Simulation summary

compound  system  functional  remark  surface-normal component of the infrared intensity per cell [km/mol]
clean, 2×1-reconstructed (001) face of silicon  band of the Si-Cl stretch of Cl bonded to Si (one mode per cell) at the reacting site after the step SiH3Cl(g) → SiH2Cl* + H* (at the two atoms of one dimer (bare Si and bare Si)), in-plane cell area of 2.4 nm²  GGA-PBEsol  not checked against measurements; the product may have lower forms  4.2
α-cristobalite SiO$_{2}$(101) slab bearing 4.9 single silanols (≡Si-OH) per square nanometer of surface  band of the scissor of SiH2 bonded to two O (one mode per cell) at the reacting site after the step O-SiH2I* + H2O → O-SiH2(OH)* + HI (earlier: SiH2I2 binds at O-H and loses I as HI), in-plane cell area of 1.6 nm²  GGA-PBEsol  not checked against measurements; the product may have lower forms  100